Calculated properties

Formula  Symmetry  Theory  Result
ZrMoO4  C2/m, No. 12  r2SCAN+U shifted to the HSE06 gap  RI (long-wavelength limit) 2.36; optical permittivity ε_opt 5.58; optical constant n at 589 nm 2.42; Δn (long-wavelength limit) 0.361; Δn(589 nm) 0.314; photon energy hν at the 1 per micron onset of direct absorption 1.71 eV
TaOBr2Cl  C2/m, No. 12  r2SCAN+rVV10 shifted to the HSE06 gap  RI (long-wavelength limit) 2.15; optical permittivity ε_opt 4.64; optical constant n at 589 nm 2.27; Δn (long-wavelength limit) 0.152; Δn(589 nm) 0.188; Abbe no. 13
CrSi4O10  P-1, No. 2  r2SCAN+U shifted to the HSE06 gap  RI (long-wavelength limit) 1.56; optical permittivity ε_opt 2.43; optical constant n at 589 nm 1.58; Δn (long-wavelength limit) 0.042; Δn(589 nm) 0.048; Abbe no. 35
TlMnScBr6  P-31c, No. 163  r2SCAN+U+rVV10 shifted to the HSE06 gap  RI (long-wavelength limit) 1.96; optical permittivity ε_opt 3.84; optical constant n at 589 nm 2.03; Δn (long-wavelength limit) 0.003; Δn(589 nm) 0.005; Abbe no. 19